DFT results

We ran PET-OMAD-S (machine-learned potential) on tetragonal Cs₄SeTe (P4/mmm, No. 123) and found that its enthalpy of formation is -1.06 eV per atom.
When tetragonal RhTa₅ (P4/mmm, No. 123) is calculated with DFT-PBEsol, the theoretical band gap E_g is 0.00 eV.
When orthorhombic Br₂IZr (Ama2, No. 40) is calculated with r2SCAN+D3(BJ), the lattice parameter a is 6.302 Å, the cell parameter along the b axis is 6.849 Å, the unit-cell parameter c is 12.52 Å, the theoretical density is 4.647 g/cc, the avg. NN distance r_NN is 2.750 Å and the mean I–neighbor distance (2 nearest neighbors) is 2.894 Å.
We ran DFT-r2SCAN on BaCaScNbO6 (F-43m) and found that its conduction-band effective mass is 0.64 m0.